{"formula": "a-InGaZnO (In:Ga:Zn = 2:3:1)", "case": "Ga atom (bonded to 5 O; 3.75 Å from the defect) at interstitial H (charge -1; as H on metal; nearest metals Zn at 1.7 Å, Ga at 2.0 Å, In at 2.2 Å, In at 2.3 Å and Zn at 2.9 Å)", "xc": "r²SCAN", "remark": "such values missed their lab check; a learned potential made the glass; usually not the lowest form at this charge", "⁷¹Ga quadrupolar coupling constant C_Q [MHz]": 10.7, "ηQ": 0.52}
{"formula": "a-InGaZnO (In:Ga:Zn = 1:2:1)", "case": "Ga atom (bonded to 5 O; 3.70 Å from the defect) at interstitial H (charge -1; as a hydroxyl; nearest metals Zn at 2.2 Å, Ga at 2.2 Å, In at 2.7 Å, Zn at 2.8 Å and Ga at 3.1 Å)", "xc": "HSE06 on r2SCAN geometries", "remark": "such values missed their lab check; a learned potential made the glass; metals trap two of the electrons, and in HSE06 such forms are almost never as stable as charge +1", "⁷¹Ga quadrupolar coupling constant C_Q [MHz]": 20.0}
{"formula": "low-density a-InGaZnO4 (ρ = 5.53 g/cm³)", "case": "Ga atom (bonded to 4 O; to 5 O without the defect; 2.42 Å from the defect) at an O vacancy (charge 0; the missing O was bonded to 2 In and 2 Ga; nearest metals Ga at 1.8 Å, In at 1.9 Å, Ga at 2.4 Å, In at 2.6 Å and Ga at 3.4 Å)", "xc": "r²SCAN", "remark": "such values missed their lab check; a learned potential made the glass", "⁷¹Ga quadrupolar coupling constant C_Q [MHz]": -20.2, "ηQ": 0.30}
{"formula": "non-crystalline Ga-Zn oxide of metal composition Ga:Zn = 1:1", "case": "Ga atom (bonded to 4 O; 3.82 Å from the defect) at an O vacancy holding two H (charge 0; as two H on metals; the missing O was bonded to 1 Ga and 2 Zn; nearest metals Ga at 1.8 Å, Zn at 2.0 Å, Zn at 2.1 Å, Zn at 2.8 Å and Zn at 3.7 Å)", "xc": "LAK on r2SCAN geometries", "remark": "such values missed their lab check; a learned potential made the glass; the sign means little, as η is near 1", "⁷¹Ga quadrupolar coupling constant C_Q [MHz]": 13.7}
{"formula": "non-crystalline In-Ga oxide of metal composition In:Ga = 1:5", "case": "Ga atom (bonded to 4 O at 1.81 to 1.88 Å), defect-free, quenched sample 4", "xc": "r2SCAN with semicore states", "remark": "such values missed their lab check; a learned potential made the glass", "⁷¹Ga quadrupolar coupling constant C_Q [MHz]": 24.4}
{"formula": "non-crystalline Ga2O3", "case": "Ga atom (with a share of the trapped electrons; neighbours O at 1.88, 1.90 and 1.94 Å; nearest metal Ga at 2.37 Å; 1.02 Å from the defect) at an O vacancy with one H 3.0 Å away (charge -1; as H on metal; the missing O was bonded to 3 Ga; the metals nearest to the vacant site are Ga at 1.0 Å, Ga at 1.8 Å, Ga at 2.5 Å, Ga at 3.0 Å and Ga at 3.2 Å)", "xc": "LAK on r2SCAN geometries", "remark": "such values missed their lab check; a learned potential made the glass; metals trap two of the electrons; includes a lasting rearrangement of the glass", "⁷¹Ga quadrupolar coupling constant C_Q [MHz]": -26.5, "ηQ": 0.69}
{"formula": "non-crystalline Ga-Zn oxide of metal composition Ga:Zn = 5:1", "case": "Ga atom (bonded to 5 O and 1 H; to 5 O without the defect; 1.73 Å from the defect) at interstitial H (charge -1; as H on metal; nearest metals Zn at 1.7 Å, Ga at 1.7 Å, Zn at 2.8 Å, Ga at 3.1 Å and Ga at 3.1 Å)", "xc": "HSE06 on r2SCAN geometries", "remark": "such values missed their lab check; a learned potential made the glass; usually not the lowest form at this charge", "⁷¹Ga quadrupolar coupling constant C_Q [MHz]": -6.0}
{"formula": "amorphous In-Ga-Zn oxide (In:Ga:Zn = 1:3:2)", "case": "Ga atom (bonded to 4 O; 3.80 Å from the defect) at an O vacancy holding one H (charge -1; as H on metal; the missing O was bonded to 2 Ga and 1 Zn; nearest metals Ga at 1.5 Å, Ga at 1.6 Å, Zn at 2.0 Å, Ga at 3.5 Å and Zn at 3.5 Å)", "xc": "HSE06 on r2SCAN geometries", "remark": "such values missed their lab check; a learned potential made the glass; metals trap two of the electrons, and in HSE06 such forms are almost never as stable as charge +1", "⁷¹Ga quadrupolar coupling constant C_Q [MHz]": -15.2}
{"formula": "a-InGaZnO (In:Ga:Zn = 1:4:1)", "case": "Ga atom (bonded to 4 O; 2.62 Å from the defect) at interstitial H (charge -1; as H on metal; nearest metals Zn at 1.7 Å, Zn at 1.7 Å, Ga at 2.6 Å, Ga at 3.1 Å and In at 3.3 Å)", "xc": "LAK on r2SCAN geometries", "remark": "such values missed their lab check; a learned potential made the glass; usually not the lowest form at this charge", "⁷¹Ga quadrupolar coupling constant C_Q [MHz]": -15.1}
{"formula": "non-crystalline In-Ga oxide of metal composition In:Ga = 1:2", "case": "Ga atom (bonded to 5 O at 1.85 to 2.18 Å), defect-free, quenched sample 8", "xc": "r2SCAN with semicore states", "remark": "such values missed their lab check; a learned potential made the glass", "⁷¹Ga quadrupolar coupling constant C_Q [MHz]": 25.9}
{"formula": "non-crystalline Ga-Zn oxide of metal composition Ga:Zn = 1:2", "case": "Ga atom (bonded to 4 O; to 5 O without the defect; 2.42 Å from the defect) at an O vacancy (charge 0; the missing O was bonded to 3 Ga; nearest metals Ga at 1.4 Å, Ga at 1.7 Å, Ga at 2.4 Å, Zn at 3.4 Å and Zn at 3.7 Å)", "xc": "LAK on r2SCAN geometries", "remark": "such values missed their lab check; a learned potential made the glass; includes a lasting rearrangement of the glass", "⁷¹Ga quadrupolar coupling constant C_Q [MHz]": -21.9}
{"formula": "non-crystalline In-Ga oxide of metal composition In:Ga = 2:1", "case": "Ga atom (bonded to 5 O at 1.87 to 2.02 Å), defect-free, quenched sample 8", "xc": "LAK on r2SCAN geometries", "remark": "such values missed their lab check; a learned potential made the glass", "⁷¹Ga quadrupolar coupling constant C_Q [MHz]": -10.8}
{"formula": "amorphous In-Ga-Zn oxide (In:Ga:Zn = 3:2:1)", "case": "Ga atom (bonded to 5 O; 3.94 Å from the defect) at interstitial H (charge -1; as H on metal; nearest metals In at 1.8 Å, In at 1.9 Å, In at 2.7 Å, In at 3.0 Å and Zn at 3.2 Å)", "xc": "r²SCAN", "remark": "such values missed their lab check; a learned potential made the glass; usually not the lowest form at this charge", "⁷¹Ga quadrupolar coupling constant C_Q [MHz]": 18.8, "ηQ": 0.37}
{"formula": "non-crystalline In-Ga oxide of metal composition In:Ga = 1:1", "case": "Ga atom (bonded to 4 O; 3.04 Å from the defect) at an O vacancy (charge 0; the missing O was bonded to 3 In and 1 Ga; nearest metals In at 1.7 Å, Ga at 1.8 Å, In at 2.2 Å, In at 2.6 Å and Ga at 3.0 Å)", "xc": "r²SCAN", "remark": "such values missed their lab check; a learned potential made the glass; the sign means little, as η is near 1", "⁷¹Ga quadrupolar coupling constant C_Q [MHz]": -25.1, "ηQ": 0.92}
{"formula": "amorphous In-Ga-Zn oxide (In:Ga:Zn = 5:1:6)", "case": "Ga atom (bonded to 4 O; 2.95 Å from the defect) at interstitial H (charge -1; as a hydroxyl; nearest metals Zn at 2.3 Å, Zn at 2.4 Å, Zn at 2.5 Å, In at 2.9 Å and Zn at 2.9 Å)", "xc": "LAK on r2SCAN geometries", "remark": "such values missed their lab check; a learned potential made the glass; it may ionize in a larger cell; metals trap two of the electrons, and in HSE06 such forms are almost never as stable as charge +1; includes a lasting rearrangement of the glass", "⁷¹Ga quadrupolar coupling constant C_Q [MHz]": -8.6}
{"formula": "non-crystalline Ga-Zn oxide of metal composition Ga:Zn = 2:1", "case": "Ga atom (bonded to 4 O; 3.55 Å from the defect) at an O vacancy holding one H (charge +1; as H on metal; the missing O was bonded to 2 Ga and 1 Zn; nearest metals Ga at 1.7 Å, Zn at 2.0 Å, Ga at 2.5 Å, Zn at 2.9 Å and Ga at 3.1 Å)", "xc": "r²SCAN", "remark": "such values missed their lab check; a learned potential made the glass; includes a lasting rearrangement of the glass", "⁷¹Ga quadrupolar coupling constant C_Q [MHz]": 10.9, "ηQ": 0.29}